Computed values

1. La$_{5}$SbTe$_{4}$ in R-3m: r2SCAN+rVV10 ρ$_{calc}$ 6.49 g cm⁻³, energy above the convex hull of competing phases 5 meV atom⁻¹, cohesive energy 5.19 eV/atom, density of states at the Fermi level 0.62 per eV per atom
2. CuMg$_{2}$GaS$_{4}$(110) surface in Pmn2$_{1}$: DFT-r2SCAN ionisation energy 5.34 eV
3. AgGa$_{3}$As$_{2}$Se$_{2}$ in P-4m2: strained cells' stresses (r2SCAN) AMSET input longitudinal modulus 102 GPa
4. rutile (titanium dioxide): DFT-r2SCAN (remark: without LO-TO splitting) top zone-centre optical mode 812 1/cm [experimental value: highest zone-centre phonon 826 cm⁻¹ (rutile, single crystal, B2g mode)]
5. Ca$_{2}$Pt$_{3}$Al$_{9}$(001) surface in Cmcm: DFT-r2SCAN surface formation energy 1.35 J/m²
6. SrCuBi in P6$_{3}$/mmc: DFT-PBEsol modulus of rigidity (G) 31 GPa, Young's modulus 76 GPa
7. BaCu$_{2}$Ge in R-3m: DFT-r2SCAN ρ$_{calc}$ 6.36 g cm⁻³, energy above the convex hull of competing phases 75 meV atom⁻¹, cohesive energy 3.71 eV/atom, density of states at the Fermi level 0.39 per eV per atom
8. Ta$_{5}$B$_{6}$ in Cmmm: DFT-r2SCAN width of the photon-energy range with indefinite permittivity 0.00 eV, C* 6, L* value 78, a* value 1, b* (yellowness/blueness) 6, lowest plasma energy E$_{p}$ over electric-field directions 5.07 eV